In2Ge2ScGaTe6 in C2
functional: r²SCAN+rVV10
volume: 28.1 Å³ per atom

monoclinic AlLiO8Te2 in C2/m, in the unit cell of LiAlSe2O8
functional: PBEsol
remark: doubtful
static dielectric constant: 10.8

tetragonal Al2Co5La in I4/mmm
functional: HSE06
calculated electronic band gap: 0.00 eV

tetragonal CdHg2MgSe4 in I-42m, uniaxial strain ε = +0.8% along [100]
functional: MS-B86bl
calculated lowest direct bandgap: 0.477 eV